Computed values

According to HSE06, K3Na3Pt3SbTe5 in Cm, #8 (close pair) has a unit cell dimension a of 12.33 Å, a cell length b of 12.11 Å, a unit-cell edge length c of 12.39 Å and a closest separation of the Sb atom pair of 2.911 Å.
According to OFR2, Ga substituting for Si (next to 3 Ge and 1 Si) in Ge3Si in C2 (1 in 6) (remark: doubtful: it includes the strain energy of another functional's geometry) has an energy of substitution of 0.38 eV.
According to HSE03, CaSn2 in R-3m, #166 has a density of states within about 0.4 eV of the Fermi energy of 0.171 states/eV per atom.
According to GGA-PBEsol, a (110) slab of SrCa2Au in P4mm, #99 (8.0 Å film) has a density of states within about 0.2 eV of the Fermi energy of 0.944 states/eV per atom.
According to optPBE-vdW, D019 WIr3 has a density of states within about 0.4 eV of the Fermi energy of 0.617 states/eV per atom.
At the GGA-PBEsol level, Zr substituting for Hf in Hf2TaNbGe2 in Immm (1 in 10) shows an energy of substitution of -0.25 eV.
At the r²SCAN+D3(BJ)-ATM level, germanium incorporated on the antimony sublattice in La3Cu3Sb4 in I-43d, #220 (12.5% Ge) shows a theoretical HOMO-LUMO energy gap ΔEHL of 0.000 eV.
At the LDA level, a (11-20) slab of SrAlSiH in P3m1, #156 (16.8 Å film) shows an E_vac − E_CBM of 3.58 eV.
At the MS-B86bl level, Ru2NiCu in P4/mmm shows a density of states within about 0.4 eV of the Fermi energy of 1.147 states/eV per atom.
According to HSE06, Rh2PdZn3 in P4/mmm has a density of states within about 0.4 eV of the Fermi energy of 0.296 states/eV per atom.
At the r²SCAN+D3(BJ) level, silicon incorporated on the nitrogen sublattice (site 6 of 8) in YScN2 in Pmm2, #25 (1 in 16) (remark: doubtful: it includes the strain energy of another functional's geometry) shows an energy of substitution of 7.26 eV.
According to r²SCAN, Hg2Al3GaSe4 in Cm has a mean electronic dielectric constant ε∞ of 6.227 and a directionally averaged long-wavelength refractive index of 2.495.
At the WC level, a (010) slab of Ni7Al3 in C2/m, #12 (7.3 Å film) shows a density of states within about 0.2 eV of the Fermi energy of 0.833 states/eV per atom.
At the HSE06 level, a (11-20) slab of KNCO in R3m, #160 (6.2 Å film) shows a theoretical bandgap energy of 5.31 eV.
According to r²SCAN, a (11-20) slab of MgZn3S3Se in P3m1, #156 (5.8 Å film) has an IP of 6.23 eV.
At the r²SCAN level, a (100) slab of PdZrSb2 in P4/nmm, #129 (4.2 Å film) shows a density of states within about 0.2 eV of the Fermi energy of 0.206 states/eV per atom.
According to HISS, a (101) slab of tetragonal scheelite BiVO4 (4.7 Å film) has an IP of 8.04 eV.
According to r²SCAN, EuZn2Si2 in Fmmm, #69 has a density of states within about 0.4 eV of the Fermi energy of 0.427 states/eV per atom, a spin polarization near the Fermi level of 54.34 % and a largest local spin magnetic moment μ_spin of 6.482 Bohr magnetons.
At the rMS-RPBEl level, a neutral rhodium-on-tungsten antisite in WRh5 in P-62m, #189 (36-atom cell, Rh-rich) (remark: doubtful: it includes the strain energy of another functional's geometry) shows an E_f of 0.15 eV.
At the r²SCAN+rVV10 level, NbW7 in P4/mmm, #123 shows a density of states within about 0.4 eV of the Fermi energy of 0.375 states/eV per atom.
At the HSE06 level, F substituting for O (site 2 of 3) in WPO5 in C2/c (1 in 20) (remark: doubtful: the cells may differ in a second way, such as a distortion that only some of them made, so their differences needn't come from the stated change) shows a density of states within about 0.4 eV of the Fermi energy of 0.222 states/eV per atom.
According to PBEsol+D3(BJ), SrBeAsH in P3m1, #156 has a theoretical smallest valence-to-conduction band gap at the same k-point of 2.363 eV.
At the OFR2 level, Mg9GaSn2 in P4/mmm, #123 shows a density of states within about 0.4 eV of the Fermi energy of 0.381 states/eV per atom.
At the WC level, a (110) slab of AgSnSb in F-43m, #216 (11.9 Å film) shows a WF of 4.35 eV.